[r²SCAN+rVV10 + harmonic transition-state theory on rescaled r²SCAN geometries and vibrations] Al3Ti (space group #139), diffusion of interstitial fluorine, in the (001) plane, along the fastest axis (remark: not checked against measurements): base-10 logarithm of the diffusivity D (m²/s) at 100 °C = -9.2, base-10 logarithm of the diffusivity D (m²/s) at 400 °C = -8.3, base-10 logarithm of the diffusivity D (m²/s) at 800 °C = -7.8, diffusion activation energy Q (from the slope of the Arrhenius plot at 400 °C) = 0.16 eV, base-10 logarithm of the Arrhenius prefactor for diffusion in m²/s at 400 °C = -7.1
[r²SCAN+rVV10 + harmonic transition-state theory on rescaled r²SCAN geometries and vibrations] AlTiN2 (space group #141), diffusion of interstitial oxygen, O on the N site with that atom kicked out in the ground state, along the fastest diffusion direction, in the (001) plane (remark: not checked against measurements; most of the impurity would be trapped at vacancies, so a measured diffusivity would be lower): base-10 logarithm of the diffusivity D (m²/s) at 100 °C = -39.1, base-10 logarithm of the diffusivity D (m²/s) at 400 °C = -24.8, base-10 logarithm of the diffusivity D (m²/s) at 800 °C = -18.2, diffusion activation energy Q (from the slope of the Arrhenius plot at 400 °C) = 2.38 eV, base-10 logarithm of the Arrhenius prefactor for diffusion in m²/s at 400 °C = -7.1